According to r²SCAN+U, F6 Fe4 O1 (space group P-1) has a heat of formation of -2.3 eV/atom.
According to HSE06, KFeTeO6 (space group P312) has a calculated E_gap of 2.7 eV.
At the r2SCAN level, Al1 Ca8 In2 (space group Immm) shows a density of states at the Fermi level of 0.36 per eV per atom.
At the r2SCAN level, Ni2 Sc5 Sn1 (space group I4/mcm) shows a maximum ρλ over the transport axes of 26.8 ×10⁻¹⁶ Ω m² and a current spin polarization of 6 %.